First-principles data

Q: What does BEEF-vdW on rev-vdW-DF2 geometries give for an ordered monolayer of the thiol C6H6S (R-SH → RS* + H*, R = phenyl, H* on a surface anion) on unmodified HfO2(-111) in the monoclinic phase (remark: this kind of calculation missed its lab check; at one density or more, protons moved, so the layer isn't quite the equation's product)?
A: The packing density with the lowest energy per molecule (out of 2.29 and 4.58) is 2.29 molecules/nm².

Q: What does BEEF-vdW on rev-vdW-DF2 geometries give for an ordered monolayer of the alcohol C8H18O (R-OH → RO* + ½ H2, R = octyl) on bare (0001)-oriented cobalt surface (remark: this kind of calculation missed its lab check)?
A: The packing density with the lowest energy per molecule (out of 3.81, 4.76 and 5.44) is 3.81 molecules/nm².

Task: estimate the r2SCAN+rVV10 on rev-vdW-DF2 geometries result for an ordered monolayer of the phosphonic acid C10H6F17O3P (R-PO(OH)2 → RPO3H* + ½ H2, R = 1H,1H,2H,2H-perfluorodecyl) on bare (110)-oriented tungsten surface (remark: this kind of calculation missed its lab check).
Answer: packing density with the lowest energy per molecule (out of 2.36, 2.83 and 3.54) 3.54 molecules/nm²

Task: estimate the optB88-vdW on rev-vdW-DF2 geometries result for an ordered monolayer of the carboxylic acid C19H38O2 (R-COOH → RCOO* + ½ H2, R = octadecyl) on bare (110)-oriented tantalum surface (remark: this kind of calculation missed its lab check; at one density or more, a carboxylate has bent over, and binds through its carbon too).
Answer: packing density with the lowest energy per molecule (out of 3.72, 4.35 and 5.21) 4.35 molecules/nm²

Task: estimate the r2SCAN+rVV10 on rev-vdW-DF2 geometries result for an ordered monolayer of the phosphonic acid C11H25O4P (R-PO(OH)2 → RPO3H* + H*, R = 11-hydroxyundecyl, H* on a surface anion) on bare anatase TiO2(101) (remark: this kind of calculation missed its lab check; at one density or more, protons moved, so the layer isn't quite the equation's product).
Answer: packing density with the lowest energy per molecule (out of 2.58, 3.45 and 5.17) 2.58 molecules/nm²

Q: What does BEEF-vdW on rev-vdW-DF2 geometries give for an ordered monolayer of the sulfonic acid C8H18O3S (R-SO3H → RSO3* + H*, R = octyl, H* on a surface anion) on unmodified ZrO2(-111) in the monoclinic phase (remark: this kind of calculation missed its lab check)?
A: The packing density with the lowest energy per molecule (out of 2.25 and 4.51) is 2.25 molecules/nm².

Q: What does optB88-vdW on rev-vdW-DF2 geometries give for an ordered monolayer of the carboxylic acid C11H5F17O2 (R-COOH → RCOO* + ½ H2, R = 1H,1H,2H,2H-perfluorodecyl) on bare TiN(100) surface (remark: this kind of calculation missed its lab check)?
A: The packing density with the lowest energy per molecule (out of 2.8, 3.2 and 3.74) is 3.74 molecules/nm².

Task: estimate the rev-vdW-DF2 result for an ordered monolayer of the alcohol C4H10O (R-OH → RO* + ½ H2, R = butyl) on bare Ru(0001) (remark: this kind of calculation missed its lab check).
Answer: packing density with the lowest energy per molecule (out of 3.97, 4.54 and 5.29) 3.97 molecules/nm²

Q: What does r2SCAN+rVV10 on rev-vdW-DF2 geometries give for an ordered monolayer of the alkyne C20H38 (Si-H* + R-C≡CH → Si-CH=CHR*, R = octadecyl) on Si(111), with one H on each top Si atom (remark: this kind of calculation missed its lab check)?
A: The packing density with the lowest energy per molecule (out of 3.13, 3.91 and 5.21) is 3.91 molecules/nm².

Task: estimate the optB88-vdW on rev-vdW-DF2 geometries result for an ordered monolayer of the phosphonic acid C4H11O3P (R-PO(OH)2 → RPO3H* + ½ H2, R = butyl) on bare (100)-oriented copper surface (remark: this kind of calculation missed its lab check; at one density or more, a proton has passed between the heads, so the equation gives their average form).
Answer: packing density with the lowest energy per molecule (out of 3.94, 4.51 and 5.26) 4.51 molecules/nm²

Task: estimate the BEEF-vdW on rev-vdW-DF2 geometries result for an ordered monolayer of the aminosilane C16H37NSi (O-H* + R-SiMe2(NMe2) → O-SiMe2R* + HNMe2, R = dodecyl) on α-quartz SiO2(0001) slab with a geminal hydroxyl coverage of 9.7 OH/nm² (remark: this kind of calculation missed its lab check).
Answer: packing density with the lowest energy per molecule (out of 1.95, 2.44 and 3.25) 1.95 molecules/nm²

Task: estimate the r2SCAN+rVV10 on rev-vdW-DF2 geometries result for an ordered monolayer of the thiol C8H18S (R-SH → RS* + ½ H2, R = octyl) on bare Mo(110) (remark: this kind of calculation missed its lab check).
Answer: packing density with the lowest energy per molecule (out of 3.58, 4.09 and 4.77) 3.58 molecules/nm²